r2SCAN gives a neutral Ba vacancy in BaPtP2 (space group P2/m) (32-atom cell) a mean outward shift of the defect site's first shell of neighbours of 0.046 Å and a largest shift of a host atom of 0.304 Å. r2SCAN gives a neutral tungsten antisite on the titanium site (site 2 of 2) in Ti$_2$TaW$_2$N$_5$ (space group P3m1, #156) (40-atom supercell) a mean outward shift of the defect site's first shell of neighbours of -0.004 Å and a largest shift of a host atom of 0.035 Å. r2SCAN gives a neutral missing phosphorus atom (site 4 of 4) in In$_7$P$_4$Sb$_3$ (space group P1, #1) (28-atom supercell) a mean outward shift of the defect site's first shell of neighbours of -0.180 Å and a largest shift of a host atom of 0.596 Å. r²SCAN+D3(BJ) predicts that a neutral missing selenium atom (6-fold site) in Sb$_3$Se$_4$ (space group R$\bar{3}$m, #166) (49-atom supercell) has a mean outward shift of the defect site's first shell of neighbours of -0.495 Å and a largest shift of a host atom of 2.577 Å. r2SCAN gives a neutral zirconium antisite on the niobium site in ZrNbN$_2$ (space group P6$_3$mc, #186) (32-atom supercell) a mean outward shift of the defect site's first shell of neighbours of 0.011 Å and a largest shift of a host atom of 0.067 Å. r2SCAN gives a neutral missing gallium atom in Ti$_2$GaGe$_3$ (space group Amm2, #38) (54-atom supercell) a mean outward shift of the defect site's first shell of neighbours of -0.062 Å and a largest shift of a host atom of 0.154 Å. r2SCAN gives a neutral ruthenium antisite on the rhodium site in YRuRh$_2$C (space group P4/mmm, #123) (30-atom supercell) a mean outward shift of the defect site's first shell of neighbours of -0.007 Å and a largest shift of a host atom of 0.081 Å. r2SCAN gives a neutral missing carbon atom (next to 1 Hf and 5 Ta) in HfTa$_3$C$_4$ (space group I4/mmm, #139) (32-atom supercell) a mean outward shift of the defect site's first shell of neighbours of 0.060 Å and a largest shift of a host atom of 0.069 Å. r2SCAN gives a neutral chromium antisite on the nickel site in Cr$_2$NiB$_2$ (space group P4/mbm, #127) (40-atom supercell) a mean outward shift of the defect site's first shell of neighbours of 0.043 Å and a largest shift of a host atom of 0.043 Å. r2SCAN gives a neutral cadmium antisite on the tin site (site 2 of 2) in CdSnSe$_2$ (space group P$\bar{1}$, #2) (24-atom supercell) a mean outward shift of the defect site's first shell of neighbours of -0.075 Å and a largest shift of a host atom of 0.115 Å. HSE06 predicts that a neutral vacancy on the nitrogen sublattice (V_N) (site 3 of 3) in PbN3Cl (space group P2_1/m) (supercell of 40 atoms) has a mean outward shift of the defect site's first shell of neighbours of -0.272 Å and a largest shift of a host atom of 0.428 Å. r2SCAN gives a neutral missing gold atom (site 2 of 4) in Ba$_2$Au$_5$Ge$_3$ (space group P$\bar{4}$m2, #115) (30-atom supercell) a mean outward shift of the defect site's first shell of neighbours of 0.009 Å and a largest shift of a host atom of 0.169 Å.